| Compound | Space group | Case | Functional | Magnetic moment per atom [μ_B/atom] |
|---|---|---|---|---|
| RuCaBa₂Se₆ | C2/m, #12 | - | r²SCAN | 0.00 |
| Ni5AuCo2 | I4/mmm | - | HSE06 | 1.05 |
| ScTa4Fe5 | P4/mmm | (110) surface, 6.4 Å film | HISS | 0.62 |
| CuNi₈ | I4/mmm, #139 | - | r²SCAN | 0.63 |
| ZnCoIr₂(100) slab | I4̄m2, #119 | 3.7 Å thick film | PBEsol | 0.24 |
| Zn₂Au₂Pd₃Ni | Fmmm, #69 | - | r²SCAN | 0.09 |
| Mn2FePtPd8 | Cm | - | r2SCAN+rVV10 | 1.20 |
| IrNa₂O₄(001) slab | C2/m, #12 | 5.2 Å thick film | HSE06 | 0.14 |
| Ce₂O₂S | P3̄m1, #164 | - | MS0 | 0.40 |
| Cr₃WTi₂ | P4/mmm, #123 | - | BEEF-vdW | 0.24 |
| Co₈Nb | Immm, #71 | - | r²SCAN | 1.34 |
| Al₃Co₄Ta | I4/mmm, #139 | - | PBEsol+SOC | 0.26 |